Computed values

| formula | symmetry | system | functional | result |
|---|---|---|---|---|
| Ba5Zn3 | I4/mcm | - | GGA-PBEsol | B<sub>0</sub> 16 GPa |
| SnAs2O7 | C2 | - | r2SCAN meta-GGA | mass per unit volume 4.73 g/cm3; energy above the convex hull of competing phases 22 meV/atom; atomization energy per atom 4.32 eV per atom |
| Ba<sub>3</sub>In<sub>2</sub>O<sub>6</sub>(001) surface | No. 139 | slab: large | the study of adsorption in HSE06+D4 (starting from r2SCAN's structures) | E<sub>ads</sub> of CO (HSE06+D4) -0.81 eV |
| MgZn<sub>7</sub>O<sub>8</sub> | No. 8 | - | HSE06 hybrid DFT | formation enthalpy -1.69 eV per atom |